First-principles data

Formula & Case & Theory & Remark & Energy of the bulk counterpart under the same strain above the strain-free bulk P21/c phase [meV per cation] & Vacuum level difference between the polar faces (positive minus negative) [eV] \\
\hline
polar o-phase (Pca21) HfO$_{2}$ (111) film with 5 layers of metal ions and vacuum on both sides & ε$_{biaxial}$ = +3%, bare slab, polar axis ∥ [001] & LDA on r2SCAN+rVV10 geometries & not checked against measurements & 147.5 & -0.73 \\